Simulation summary

ordered Mg0.125Zn0.875Se (space group F-43m, no. 216), As substitutional on Se (AsSe), site 16e of an ordered alloy, 4 Zn neighbours, ⟨d⟩ = 2.47 Å, most favourable growth regime, elemental-referenced chemical potentials of -0.22 eV (As) and -1.48 eV (Se) / r2SCAN with HSE06 band edges (remark: not checked against measurements) / formation energy with Fermi level at valence band top (charge +1): 0.92 eV / formation energy with Fermi level at valence band top (charge 0): 1.05 eV / formation energy with Fermi level at valence band top (charge -1): 1.80 eV / formation energy with Fermi level in mid gap: 0.55 eV
ordered In0.25Al0.75P (space group P-43m, no. 215), Er substitutional on Al (ErAl), ordered alloy, under the most favorable growth conditions for the defect, Δμ_Er = -2.9 eV and Δμ_Al = -0.74 eV relative to the elemental phases / r2SCAN with HSE06 band edges (remark: the guest's 4f shell is frozen; not checked against measurements) / formation energy with Fermi level at valence band top (charge 0): 1.86 eV / formation energy with Fermi level in mid gap: 1.86 eV
wurtzite InN, Nb substitutional on In (NbIn), for atomic reservoirs at Δμ(Nb) = -2.58 eV and Δμ(In) = 0 eV, zero being the pure element / r2SCAN with HSE06 band edges (remark: an unsure finite-size correction; not checked against measurements) / formation energy with Fermi level at valence band top (charge +2): -2.68 eV / formation energy with Fermi level in mid gap: -2.00 eV
ferroelectric NbLiO3, Au substitutional on Li (AuLi), growth conditions chosen to minimise the dopant's formation energy, chemical potentials of 0 eV (Au) and -3.24 eV (Li) referenced to the elements / r2SCAN with HSE06 band edges (remark: an unsure finite-size correction; not checked against measurements) / formation energy with Fermi level at valence band top (charge +4): -6.34 eV
Al2MgO4 spinel (space group Fd-3m, no. 227), vanadium substitutional on Al, growth conditions chosen to minimise the dopant's formation energy, chemical potentials of -2.66 eV (V) and -4.32 eV (Al) referenced to the elements / r2SCAN with HSE06 band edges (remark: not checked against measurements) / formation energy with Fermi level at valence band top (charge +2): -4.37 eV / formation energy with Fermi level at valence band top (charge +1): -2.77 eV / formation energy with Fermi level at valence band top (charge 0): 0.30 eV / formation energy with Fermi level at valence band top (charge -1): 5.43 eV / formation energy with Fermi level in mid gap: 0.30 eV
luzonite Ga0.75Al0.25As (space group P-43m, no. 215), P substitutional on Al (PAl), ordered alloy, under the most favorable growth conditions for the defect, Δμ_P = -0.24 eV and Δμ_Al = -1.25 eV relative to the elemental phases / r2SCAN with HSE06 band edges (remark: not checked against measurements) / formation energy with Fermi level at valence band top (charge +2): 0.50 eV / formation energy with Fermi level at valence band top (charge +1): 1.22 eV / formation energy with Fermi level at valence band top (charge 0): 2.25 eV / formation energy with Fermi level at valence band top (charge -1): 3.91 eV / formation energy with Fermi level in mid gap: 2.06 eV
zinc-blende GaP, Ag substitutional on Ga (AgGa), growth conditions chosen to minimise the dopant's formation energy, chemical potentials of 0 eV (Ag) and -0.97 eV (Ga) referenced to the elements / r2SCAN with HSE06 band edges + a polaron self-interaction correction (remark: not checked against measurements) / formation energy with Fermi level at valence band top (charge -1): 2.57 eV / formation energy with Fermi level in mid gap: 1.44 eV
ordered Sc0.125Al0.875N (space group Cm, no. 8), vanadium substitutional on Al, ordered alloy, 2a site coordinated by 4 N at an average distance of 1.91 Å, under the growth conditions most favorable for this defect, Δμ_V = -0.57 eV and Δμ_Al = -1.12 eV relative to the elemental phases / r2SCAN with HSE06 band edges (remark: the host itself is unstable; the chemical potentials are unsure; an unsure finite-size correction; not checked against measurements) / formation energy with Fermi level at valence band top (charge -3): 16.70 eV
ordered Mg0.5Zn0.5Se (space group P-4m2, no. 115), Er substitutional on Zn (ErZn), ordered alloy, Er and Zn chemical potentials of 0 and 0 eV, respectively, referenced to the pure elements / r2SCAN+rVV10 with HSE06 band edges (remark: the guest's 4f shell is frozen; not checked against measurements) / formation energy with Fermi level at valence band top (charge +1): -3.62 eV / formation energy with Fermi level at valence band top (charge -1): 2.30 eV / formation energy with Fermi level in mid gap: -2.15 eV
cubic BP, Ce substitutional on B (CeB), μ_i = μ_i(pure element) for every species / HSE06 hybrid DFT (remark: a hybrid suits this metal reservoir poorly; not checked against measurements) / formation energy with Fermi level at valence band top (charge 0): 5.66 eV
ordered Mg0.75Cd0.25Te (space group P-43m, no. 215), Pd substitutional on Cd (PdCd), ordered alloy, under the most favorable growth conditions for the defect, Δμ_Pd = -0.45 eV and Δμ_Cd = -0.74 eV relative to the elemental phases / r2SCAN+rVV10 with HSE06 band edges (remark: an unsure finite-size correction; not checked against measurements) / formation energy with Fermi level at valence band top (charge +3): 2.13 eV
B4C (space group Cm, no. 8), Te substitutional on C (TeC), Wyckoff 2a site with 6 B neighbours, mean distance 1.74 Å, under the most favourable growth conditions, Δμ_Te = 0 eV and Δμ_C = -0.55 eV relative to the elemental phases / r2SCAN with HSE06 band edges (remark: not converged with the cell's size; an unsure finite-size correction; not checked against measurements) / formation energy with Fermi level at valence band top (charge +2): 4.02 eV / formation energy with Fermi level in mid gap: 7.82 eV
stibnite Sb2S3 (space group Pnma), Sn on S's site, on the 4c site with 3 Sb neighbours at a mean 2.75 Å, in the growth that favours it most, with chemical potentials relative to the elements of -0.51 eV for Sn and -0.53 eV for S / r2SCAN+rVV10 with HSE06 band edges (remark: not checked against measurements) / formation energy with Fermi level at valence band top (charge +5): -1.69 eV / formation energy with Fermi level at valence band top (charge +4): -1.88 eV / formation energy with Fermi level at valence band top (charge +3): -0.67 eV / formation energy with Fermi level at valence band top (charge +2): -0.19 eV / formation energy with Fermi level at valence band top (charge +1): 0.72 eV / formation energy with Fermi level at valence band top (charge 0): 1.54 eV
Al8SbAs7 (space group F-43m), interstitial P, an ordered alloy, in the growth that favours it most, with chemical potentials relative to the elements of -0.95 eV for P / r2SCAN with HSE06 band edges (remark: a lower state may be missing; not checked against measurements) / formation energy with Fermi level at valence band top (charge +2): 3.22 eV / formation energy with Fermi level at valence band top (charge +1): 3.06 eV / formation energy with Fermi level at valence band top (charge -1): 4.78 eV
ordered Mg0.25Zn0.75Se (space group P-43m, no. 215), C at an interstitial site (C_i), ordered alloy, under the most favorable growth conditions for the defect, Δμ_C = 0 eV relative to the elemental phase / r2SCAN with HSE06 band edges (remark: a lower state may be missing; not checked against measurements) / formation energy with Fermi level at valence band top (charge +3): 3.93 eV / formation energy with Fermi level at valence band top (charge +2): 3.62 eV / formation energy with Fermi level at valence band top (charge +1): 4.11 eV / formation energy with Fermi level at valence band top (charge 0): 5.32 eV / formation energy with Fermi level at valence band top (charge -1): 7.36 eV / formation energy with Fermi level at valence band top (charge -2): 10.12 eV
InAl3As4 (space group P-43m), Li on Al's site, an ordered alloy, with the pure elements as reservoirs / HSE06 hybrid DFT (remark: not converged with the cell's size; not checked against measurements) / formation energy with Fermi level at valence band top (charge -1): 2.70 eV
ordered In0.75Al0.25As (space group P-43m, no. 215), Ag substitutional on Al (AgAl), ordered alloy, under the most favorable growth conditions for the defect, Δμ_Ag = 0 eV and Δμ_Al = -1.22 eV relative to the elemental phases / r2SCAN+rVV10 with HSE06 band edges (remark: the defect may not keep this charge in a larger cell; not checked against measurements) / formation energy with Fermi level at valence band top (charge +2): 2.63 eV / formation energy with Fermi level at valence band top (charge +1): 2.21 eV
fluorite CaF2, Ga substitutional on Ca (GaCa), μ_i = μ_i(pure element) for every species / HSE06 hybrid DFT (remark: not checked against measurements) / formation energy with Fermi level at valence band top (charge -3): 30.99 eV / formation energy with Fermi level at valence band top (charge -4): 40.39 eV
Al7BN8 (space group Cm, no. 8), Pd substitutional on Al (PdAl), at the 4b lattice site of an ordered alloy, with 4 nitrogen neighbours averaging 1.90 Å from the site, grown to favour this defect most, with palladium at a chemical potential of -0.13 eV and aluminum at -2.23 eV, taking the pure elements as zero / r2SCAN with HSE06 band edges (remark: the host itself is unstable; the chemical potentials are unsure; not checked against measurements) / formation energy with Fermi level at valence band top (charge +3): 1.00 eV / formation energy with Fermi level at valence band top (charge +2): 1.99 eV / formation energy with Fermi level at valence band top (charge +1): 3.19 eV / formation energy with Fermi level at valence band top (charge 0): 4.62 eV / formation energy with Fermi level at valence band top (charge -1): 7.13 eV / formation energy with Fermi level at valence band top (charge -2): 10.29 eV
Ga3AlP4 (space group P-43m), As on Al's site, an ordered alloy, in the growth that favours it most, with chemical potentials relative to the elements of 0 eV for As and -1.49 eV for Al / r2SCAN with HSE06 band edges (remark: not checked against measurements) / formation energy with Fermi level at valence band top (charge +2): -0.19 eV / formation energy with Fermi level at valence band top (charge +1): 0.63 eV / formation energy with Fermi level at valence band top (charge 0): 1.93 eV / formation energy with Fermi level at valence band top (charge -1): 4.21 eV / formation energy with Fermi level in mid gap: 1.77 eV
ordered In0.5Al0.5P (space group P-4m2, no. 115), Sr substitutional on In (SrIn), growth conditions chosen to minimise the dopant's formation energy, chemical potentials of -2.39 eV (Sr) and -0.52 eV (In) referenced to the elements / r2SCAN with HSE06 band edges + a polaron self-interaction correction (remark: not checked against measurements) / formation energy with Fermi level at valence band top (charge 0): 2.84 eV